Within r2SCAN ΔSCF, a Pt atom (bonded to 1 C at 1.98 Å, 6 Pt at 2.70 to 3.08 Å and 1 Hf at 3.06 Å; bonded to the added C; 0.3 Å outside the electrode's outer plane) at C on O's site (1.3 Å outside the electrode's outer plane) in a stack of monoclinic HfO₂(010) between platinum(111) electrodes (remark: atoms' shifts narrowly missed their lab check; one small model of the interface; atoms move off their sites) is found to have a Pt 4f CLS vs. the same atom with the defect absent of 0.33 eV.